[r²SCAN+rVV10 with HSE06 band edges] LiAlTe2 (I-42d), Al on Li's site, in the growth that favours it most: formation energy with Fermi level at valence band top (charge +2) = -1.81 eV, formation energy with Fermi level at valence band top (charge +1) = -0.06 eV, formation energy with Fermi level at valence band top (charge 0) = 1.70 eV, formation energy with Fermi level at valence band top (charge -1) = 4.56 eV, formation energy with Fermi level at valence band top (charge -2) = 7.60 eV, formation energy with Fermi level at valence band top (charge -3) = 11.01 eV
[r²SCAN with HSE06 band edges] Y3TaO7 (C2221, no. 20), native oxygen interstitial (O_i) (remark: further charges may be stable): transition level above valence band (+2/0) = 0.84 eV, transition level below conduction band (+2/0) = 4.31 eV, transition level above valence band (0/-2) = 1.33 eV, transition level below conduction band (0/-2) = 3.81 eV